{"formula": "surface reaction Ir(CH2CHCH2)(CO)3* + H* ⟶ Ir(CO)3* + CH3CHCH2* on the Ir(211) slab", "xc": "harmonic transition-state theory on RPBE//rev-vdW-DF2", "remark": "only an estimate, as no saddle converged", "log₁₀(k_−1/s⁻¹), reverse step, per site with θ = 1 for each reacting adsorbate, T = 300 °C": -7.4}
{"formula": "splitting of surface-bound Ru(CH2C(CH)CH2)(CO)3 into surface-bound Ru(CO)3 and CH2C(CH)CH2 on ruthenium(0001)", "xc": "harmonic transition-state theory on r2SCAN+rVV10//rev-vdW-DF2", "remark": "the same calculation in rev-vdW-DF2 missed its lab check on barriers; only an estimate, as no saddle converged", "log₁₀(k_−1/s⁻¹), reverse step, per site with θ = 1 for each reacting adsorbate, T = 300 °C": 7.7}
{"formula": "splitting of adsorbed H2 into 2 adsorbed hydrogen atoms on the molybdenum (110) surface carrying 2.7 N(CH3)2 species per square nanometer", "case": "1.12 nm² cell", "xc": "harmonic transition-state theory on rev-vdW-DF2", "remark": "this method missed its lab check on clean surfaces' barriers", "log₁₀(k_−1/s⁻¹), reverse step, per site with θ = 1 for each reacting adsorbate, T = 300 °C": 4.0, "log10 of the reactive uptake coefficient at 300 °C, excluding site blocking by the layer": 0.0}
{"formula": "the reaction CHCHCHC* → CHCHCH* + C* on Si-terminated tetragonal MoSi2(112)", "xc": "harmonic transition-state theory on rev-vdW-DF2", "remark": "this method missed its lab check on barriers; the surface itself rearranges", "log₁₀(k_−1/s⁻¹), reverse step, per site with θ = 1 for each reacting adsorbate, T = 300 °C": 6.2}
{"formula": "surface step AlH(CH3)2* + IrF6* → AlH(CH3)2F* + IrF5* on the Al/Ir-terminated (110) face of IrAl", "xc": "harmonic transition-state theory on optB88-vdW//rev-vdW-DF2", "remark": "the same calculation in rev-vdW-DF2 missed its lab check on barriers; a bond is so stretched that an adsorbate may be little more than its pieces; the barrier may be far too high, as the path may not begin at the reactant's lowest pose; the saddle is mainly another motion than the bond's breaking; further bonds break past the saddle", "log₁₀(k_−1/s⁻¹), reverse step, per site with θ = 1 for each reacting adsorbate, T = 300 °C": -18.7}
{"formula": "elementary step Mo(HCl)(NH2)Cl* → Mo(NH2)Cl* + HCl* on the Mo/N termination of β-Mo2N(001)", "xc": "harmonic transition-state theory on RPBE//rev-vdW-DF2", "remark": "the program warned about an electronic state; only an estimate, as no saddle converged", "log₁₀(k_−1/s⁻¹), reverse step, per site with θ = 1 for each reacting adsorbate, T = 300 °C": 12.2}
{"formula": "dissociation of Rh(CO)4* into Rh(CO)3* and CO* on the Rh(111) surface precovered with CO at 4.0 nm⁻²", "case": "1.01 nm² cell", "xc": "harmonic transition-state theory on rev-vdW-DF2", "remark": "this method missed its lab check on clean surfaces' barriers", "log₁₀(k_−1/s⁻¹), reverse step, per site with θ = 1 for each reacting adsorbate, T = 300 °C": 7.6}
{"formula": "Ta(CH3C(CH2)CH3)Cl4* → TaCl4* + CH3C(CH2)CH3* on the Al-terminated Al3Ta(110) surface", "xc": "harmonic transition-state theory on rev-vdW-DF2", "remark": "this method missed its lab check on barriers; the program warned about an electronic state", "log₁₀(k_−1/s⁻¹), reverse step, per site with θ = 1 for each reacting adsorbate, T = 300 °C": 0.5}
{"formula": "*WCl6 + *SiI3 → *WCl5 + *SiClI3 on Si-terminated tetragonal-phase WSi2(112)", "xc": "harmonic transition-state theory on optB88-vdW//rev-vdW-DF2", "remark": "the same calculation in rev-vdW-DF2 missed its lab check on barriers; an adsorbate has partly split; only an estimate, as no saddle converged; further bonds break past the saddle", "log₁₀(k_−1/s⁻¹), reverse step, per site with θ = 1 for each reacting adsorbate, T = 300 °C": 0.1}
{"formula": "reaction Ti(CH3CH(CH3)O)3(CH3C(CH3)O)* → Ti(CH3CH(CH3)O)3* + CH3C(CH3)O* on Si-terminated C49-TiSi2(021) (axes a < c < b)", "xc": "harmonic transition-state theory on optB88-vdW//rev-vdW-DF2", "remark": "the same calculation in rev-vdW-DF2 missed its lab check on barriers; the surface itself rearranges; the barrier may be too low, as DFT didn't follow the whole path", "log₁₀(k_−1/s⁻¹), reverse step, per site with θ = 1 for each reacting adsorbate, T = 300 °C": 1.2}
{"formula": "reaction Al(C2H5)2* + CuCl* → Al(C2H5)2Cl* + Cu* on the Al-terminated θ-CuAl2(001) surface", "xc": "harmonic transition-state theory on r2SCAN+rVV10//rev-vdW-DF2", "remark": "the same calculation in rev-vdW-DF2 missed its lab check on barriers; the surface itself rearranges", "log₁₀(k_−1/s⁻¹), reverse step, per site with θ = 1 for each reacting adsorbate, T = 300 °C": 3.7}
{"formula": "loss of one I from SiI2OC(CH3)(CHC(CH3)(O))* to form SiIOC(CH3)(CHC(CH3)(O))* and I* on mixed Co/Si-terminated CoSi(100)", "xc": "harmonic transition-state theory on r2SCAN+rVV10//rev-vdW-DF2", "remark": "the same calculation in rev-vdW-DF2 missed its lab check on barriers; close to its periodic image, so may depend on the cell's size; only an estimate, as no saddle converged; the slab's lower magnetic state isn't used", "log₁₀(k_−1/s⁻¹), reverse step, per site with θ = 1 for each reacting adsorbate, T = 300 °C": 7.0}
{"formula": "surface reaction TiBr* + H* → Ti* + HBr* on the Al-terminated Al3Ti(110) surface", "xc": "harmonic transition-state theory on RPBE//rev-vdW-DF2", "remark": "the saddle is mainly another motion than the bond's breaking", "log₁₀(k_−1/s⁻¹), reverse step, per site with θ = 1 for each reacting adsorbate, T = 300 °C": 12.2}
{"formula": "reaction ScCl* → Sc* + Cl* on Al/Sc-terminated Al3Sc(111) precovered with 12.1 N per nm²", "case": "1.16 nm² cell", "xc": "harmonic transition-state theory on r2SCAN+rVV10//rev-vdW-DF2", "remark": "the same calculation in rev-vdW-DF2 missed its lab check on clean surfaces' barriers; the surface itself rearranges; the layer rearranges into a higher form than its reference, and a lower one may exist; the layer rearranges into a lower form than its reference; the layer has a lower arrangement that the search missed; the barrier may be too high, as the path starts above the reactants' lowest state; may include a further rebuilding of the surface", "log₁₀(k_−1/s⁻¹), reverse step, per site with θ = 1 for each reacting adsorbate, T = 300 °C": 5.8}
{"formula": "reaction of Ti(N(CH3)2)2Cl2* with Al(C2H5)2* to give Ti(N(CH3)2)2Cl* and Al(C2H5)2Cl* on Al-terminated γ-TiAl(110)", "xc": "harmonic transition-state theory on RPBE//rev-vdW-DF2", "remark": "a reactant or product has no intact minimum", "log₁₀(k_−1/s⁻¹), reverse step, per site with θ = 1 for each reacting adsorbate, T = 300 °C": 5.7}
{"formula": "reaction Ni(tmeda)(CH3)Cl* + H* → Ni(tmeda)Cl* + CH4* on Al/Ni-terminated NiAl(110)", "case": "tmeda: tetramethylethylenediamine", "xc": "harmonic transition-state theory on r2SCAN+rVV10//rev-vdW-DF2", "remark": "the same calculation in rev-vdW-DF2 missed its lab check on barriers", "log₁₀(k_−1/s⁻¹), reverse step, per site with θ = 1 for each reacting adsorbate, T = 300 °C": 0.2}